a free-standing (101) film of 8 cation layers cut from tetragonal (P42/nmc) Hf0.5Zr0.5O2, indexed on a 3.6 × 3.6 × 5.2 Å cell, Hf and Zr in alternate planes, in-plane lattice relaxed, with areas as cut, bare by r2SCAN+rVV10 (remark: not checked against measurements) => lower principal in-plane strain from the bulk's lattice (positive if tensile) -2.79 %, higher principal in-plane strain from the bulk's lattice (positive if tensile) -1.71 %, energy gained by relaxing the in-plane lattice 19.1 meV per cation
slab model of the antipolar orthorhombic Pbca HfO2 (100) surface (free-standing, 6 cation layers), indexed on a 10.0 × 5.2 × 5.0 Å cell, in-plane lattice relaxed, with areas as cut, bare by r2SCAN+rVV10 (remark: not checked against measurements) => lower principal in-plane strain from the bulk's lattice (positive if tensile) -0.51 %, higher principal in-plane strain from the bulk's lattice (positive if tensile) 1.08 %, energy gained by relaxing the in-plane lattice 4.2 meV per cation